Relaxed structures from a DFT study of Mn substituting for Al at the Σ5 (210)[001] symmetric tilt grain boundary in CsCl-type NiAl

They can include metastable forms and reference structures, such as a clean host or a free molecule. Learned potentials proposed many of the starting structures, and made any amorphous part.

A bicrystal and its third vector (Al87MnNi88, net moment 4.8 μB), relaxed in r2SCAN:
176
Lattice="5.7275 6.4036 0.0043 -5.7275 6.4036 0.0043 0 0.0193 28.8368" pbc="T T T"
Al -2.149 4.389 0.737
Al 0.715 4.388 0.743
Al 3.578 4.387 0.74
Al 0.714 10.792 0.743
Ni -3.581 6.167 1.601
Ni -0.718 6.167 1.601
Ni 2.147 6.167 1.605
Ni 5.01 6.167 1.601
Al 0.715 1.711 1.884
Al -2.149 8.115 1.885
Al 0.714 8.115 1.884
Al 3.578 8.116 1.882
Ni -0.718 3.604 2.629
Ni 2.146 3.604 2.635
Ni -0.717 10.008 2.635
Ni 2.147 10.008 2.633
Al -2.149 5.531 3.383
Al 0.714 5.53 3.386
Al 3.578 5.529 3.382
Al 0.715 11.934 3.386
Ni -0.719 1.108 3.913
Ni -3.582 7.51 3.924
Ni -0.717 7.51 3.92
Ni 2.148 7.512 3.917
Al -2.149 2.986 4.571
Al 0.714 2.985 4.576
Al -2.149 9.387 4.576
Al 0.715 9.388 4.576
Ni -3.582 4.884 5.26
Ni -0.717 4.884 5.26
Ni 2.146 4.881 5.262
Ni -0.718 11.285 5.262
Al -5.014 6.826 5.873
Al -2.149 6.826 5.871
Al 0.716 6.826 5.869
Al 3.578 6.826 5.868
Ni -0.719 2.329 6.476
Ni -3.583 8.731 6.486
Ni -0.716 8.731 6.482
Ni 2.147 8.732 6.48
Al -2.149 4.266 7.167
Al 0.715 4.264 7.172
Al 3.578 4.264 7.166
Al 0.713 10.668 7.172
Ni -3.585 6.208 7.806
Ni -0.714 6.208 7.806
Ni 2.148 6.205 7.807
Ni 5.008 6.205 7.802
Al 0.711 1.725 8.429
Al -2.149 8.128 8.427
Al 0.718 8.128 8.429
Al 3.578 8.129 8.428
Ni -0.717 3.663 9.084
Ni 2.151 3.658 9.088
Ni -0.722 10.062 9.088
Ni 2.146 10.067 9.088
Al -2.149 5.562 9.731
Al 0.722 5.561 9.739
Al 3.578 5.561 9.735
Al 0.706 11.965 9.739
Ni -0.727 1.075 10.362
Ni -3.581 7.481 10.36
Ni -0.718 7.481 10.356
Ni 2.156 7.479 10.366
Al -2.149 3.005 10.965
Al 0.715 3.007 10.962
Al -2.149 9.416 10.986
Al 0.714 9.411 10.962
Ni -3.585 4.888 11.676
Ni -0.714 4.888 11.676
Ni 2.159 4.892 11.698
Ni -0.731 11.296 11.698
Al -5.007 6.837 12.273
Al -2.149 6.834 12.287
Al 0.708 6.837 12.269
Al 3.578 6.824 12.319
Ni -0.714 2.357 12.802
Ni -3.594 8.743 12.794
Ni -0.705 8.743 12.79
Ni 2.143 8.76 12.806
Al -2.149 4.184 13.662
Al 0.738 4.184 13.667
Al 0.691 10.587 13.667
Mn 3.578 4.173 13.844
Ni -3.584 6.101 14.063
Ni -0.715 6.101 14.063
Ni 2.09 6.16 14.076
Ni 5.066 6.16 14.072
Al -0.714 2.049 15.168
Al -3.581 8.45 15.155
Al -0.718 8.45 15.15
Al 2.142 8.452 15.172
Ni -4.987 6.68 16.039
Ni -2.149 6.665 16.018
Ni 0.688 6.68 16.034
Ni 3.578 6.658 16.001
Al -3.578 4.715 16.294
Al -0.721 4.715 16.294
Al 2.13 4.729 16.287
Al -0.702 11.133 16.287
Ni -2.149 9.255 17.018
Ni -2.149 2.82 17.052
Ni 0.716 2.826 17.063
Ni 0.713 9.23 17.063
Al -0.719 0.899 17.793
Al -3.568 7.315 17.813
Al -0.73 7.315 17.808
Al 2.147 7.302 17.797
Ni -2.149 5.323 18.332
Ni 0.712 5.325 18.331
Ni 3.578 5.326 18.327
Ni 0.717 11.729 18.331
Al -0.718 3.447 18.99
Al 2.151 3.45 18.989
Al -0.722 9.854 18.989
Al 2.146 9.851 18.995
Ni 0.717 1.55 19.676
Ni -2.149 7.955 19.693
Ni 0.712 7.954 19.676
Ni 3.578 7.952 19.672
Al -3.581 6.01 20.281
Al -0.718 6.01 20.281
Al 2.146 6.011 20.283
Al 5.01 6.011 20.278
Ni -2.149 4.105 20.896
Ni 0.716 4.107 20.896
Ni 3.578 4.103 20.895
Ni 0.713 10.511 20.896
Al -0.718 2.168 21.58
Al -3.583 8.573 21.594
Al -0.716 8.573 21.589
Al 2.146 8.572 21.585
Ni -5.014 6.63 22.226
Ni -2.149 6.628 22.228
Ni 0.715 6.63 22.222
Ni 3.578 6.629 22.218
Al -3.583 4.708 22.841
Al -0.716 4.708 22.841
Al 2.147 4.709 22.847
Al -0.718 11.113 22.847
Ni -2.149 2.771 23.497
Ni 0.714 2.771 23.505
Ni -2.149 9.174 23.506
Ni 0.715 9.174 23.505
Al -0.719 0.868 24.145
Al 2.148 7.271 24.149
Al -3.583 7.272 24.155
Al -0.716 7.272 24.151
Ni -2.149 5.36 24.779
Ni 0.715 5.358 24.785
Ni 3.578 5.358 24.783
Ni 0.714 11.762 24.785
Al -0.718 3.426 25.376
Al 2.146 3.427 25.382
Al -0.717 9.83 25.382
Al 2.147 9.83 25.38
Ni 0.714 1.538 26.096
Ni -2.149 7.942 26.095
Ni 0.715 7.941 26.096
Ni 3.578 7.941 26.096
Al -3.581 5.998 26.713
Al -0.718 5.998 26.713
Al 2.146 5.997 26.718
Al 5.01 5.997 26.714
Ni -2.149 4.073 27.213
Ni 0.713 4.072 27.219
Ni 3.578 4.072 27.216
Ni 0.716 10.476 27.219
Al -0.718 2.256 28.083
Al -3.582 8.66 28.093
Al -0.717 8.66 28.088
Al 2.147 8.659 28.088
Ni -5.013 6.75 28.495
Ni 0.714 6.75 28.49
Ni 3.578 6.749 28.49
Ni -2.149 6.75 28.489

A bicrystal and its third vector (Al43MnNi44, net moment 4.8 μB), relaxed in r2SCAN:
88
Lattice="5.7275 0 0 2.8638 6.4036 0.0081 0.0002 0.0364 28.8367" pbc="T T T"
Al 3.579 4.39 0.745
Al 6.443 4.389 0.746
Ni 5.011 6.169 1.608
Ni 7.875 6.169 1.609
Al 3.579 1.713 1.888
Al 6.443 1.713 1.888
Ni 2.148 3.606 2.636
Ni 5.011 3.606 2.636
Al 3.579 5.532 3.39
Al 6.443 5.532 3.39
Ni 2.148 1.11 3.923
Ni 5.011 1.11 3.922
Al 3.579 2.988 4.579
Al 6.443 2.988 4.578
Ni 5.011 4.886 5.268
Ni 7.875 4.886 5.267
Al 0.715 0.426 5.873
Al 3.579 0.426 5.874
Ni 2.146 2.332 6.483
Ni 5.012 2.333 6.484
Al 3.579 4.268 7.177
Al 6.443 4.27 7.175
Ni 5.009 6.21 7.815
Ni 7.877 6.211 7.815
Al 3.579 1.73 8.427
Al 6.443 1.729 8.433
Ni 2.144 3.663 9.092
Ni 5.014 3.663 9.092
Al 3.579 5.561 9.748
Al 6.443 5.564 9.743
Ni 2.153 1.083 10.357
Ni 5.006 1.083 10.357
Al 3.579 3.013 10.968
Al 6.443 3.016 10.99
Ni 5.019 4.889 11.701
Ni 7.867 4.89 11.702
Al 0.715 0.442 12.255
Al 3.579 0.416 12.294
Ni 2.161 2.342 12.799
Ni 4.998 2.341 12.799
Al 3.58 4.201 13.67
Mn 6.443 4.179 13.832
Ni 4.971 6.177 14.075
Ni 7.915 6.177 14.074
Al 2.148 2.092 15.168
Al 5.011 2.093 15.167
Ni 0.715 0.316 16.043
Ni 3.58 0.303 16.006
Al 2.156 4.762 16.289
Al 5.003 4.762 16.29
Ni 6.443 2.885 17.036
Ni 3.579 2.859 17.071
Al 2.15 0.944 17.806
Al 5.009 0.944 17.806
Ni 3.579 5.362 18.335
Ni 6.443 5.362 18.331
Al 2.143 3.486 18.994
Al 5.015 3.487 18.994
Ni 0.716 1.586 19.687
Ni 3.579 1.589 19.678
Al 5.012 6.047 20.286
Al 7.875 6.047 20.286
Ni 3.579 4.144 20.898
Ni 6.443 4.141 20.903
Al 2.148 2.205 21.59
Al 5.011 2.205 21.589
Ni 0.716 0.261 22.228
Ni 3.58 0.263 22.223
Al 2.147 4.745 22.849
Al 5.011 4.745 22.849
Ni 3.579 2.807 23.506
Ni 6.443 2.807 23.507
Al 2.148 0.904 24.153
Al 5.01 0.904 24.153
Ni 3.579 5.394 24.787
Ni 6.443 5.394 24.79
Al 2.148 3.462 25.384
Al 5.011 3.462 25.384
Ni 0.716 1.574 26.098
Ni 3.579 1.573 26.1
Al 5.011 6.033 26.721
Al 7.875 6.033 26.72
Ni 3.579 4.107 27.222
Ni 6.443 4.108 27.223
Al 2.147 2.291 28.091
Al 5.011 2.291 28.091
Ni 0.715 0.382 28.493
Ni 3.579 0.381 28.493
